Computed values

With PBEsol+D3(BJ), we obtain for the (100) surface of BaH2TeO2F4 in Pmn21 (4.1 Å film) a conduction band minimum below the vacuum level of 1.74 eV. With rVV10, we obtain for a freestanding sheet of CuC$_4$N$_2$H$_4$Cl$_2$ in C2/m, #12 (3 layers thick) (remark: doubtful) an electron effective mass of 7.10 m_e. Calculations on the (110) surface of MoAs$_2$ (molybdenum diarsenide) in C2/m, #12 (6.1-Å-thick slab) with WC yield a workfunction of 4.84 eV. Calculations on a Hg dopant on an Ag site (HgAg) in Fr$_3$Ag$_3$Sb$_2$ in R-3m, #166 (on 1 of 12 sublattice sites) with MS-B86bl yield a calculated max. energy gap near E$_F$ of 1.332 eV and a calculated occupied-unoccupied gap of 0.000 eV. With SG4, we obtain for Ca5MgTe6 in C2/m a directionally averaged hole effective mass (harmonic mean) of 0.304 m_e. Calculations on V$_3$Ru$_4$Ni(100) in I4/mmm, #139 (10.5-Å-thick slab) with DFT-HSE06 yield a workfunction of 4.74 eV. Calculations on In substituting for Pt (next to 5 Se and 1 Te) in Pt2Se3Te in C2/m (1 in 12) with rVV10 yield a ΔE$_{sub}$ of -0.08 eV. Calculations on NiPd$_7$Cu$_4$Sn$_4$ in P-43m, #215 with DFT-r2SCAN yield an atomic volume of 15.2 Å³ per atom. With DFT-r2SCAN, we obtain for a C dopant on a Si site (CSi) in zircon-type ZrSiO$_4$ (on 1 of 6 sublattice sites) a length of lattice vector a of 6.605 angstrom, a c of 5.903 angstrom, a mean distance between the dopant and its 4 nearest neighbours of 1.422 angstrom and a ΔV/V (per-atom volumes) of -2.090 %. Calculations on Al$_2$V$_2$O$_7$(001) in C2/c, #15 (14.5-Å-thick slab) with HISS yield a conduction band minimum below the vacuum level of 4.42 eV. Calculations on a Sb dopant on a Nb site (SbNb) (site 2 of 2) in Nb$_3$SnS$_6$ in P6$_3$22, #182 (on 1 of 12 sublattice sites) with DFT-PBEsol yield a ΔE$_{sub}$ of 4.89 eV. With DFT-PBEsol, we obtain for a neutral Co vacancy defect (VCo) in Co$_2$Pt in I4/mmm, #139 (supercell of 27 atoms) a density of states within about 0.4 eV of the Fermi energy of 1.068 states/eV per atom, a spin polarization near E$_F$ of -53.62 %, a total spin magnetic moment of the cell of 32.86 μB and a largest local spin magnetic moment μ$_{spin}$ of 1.905 μB.